First-principles data

* tetragonal CaRhCoP2 (space group I-4m2, No. 119): LDA formation energy -1.0 eV per atom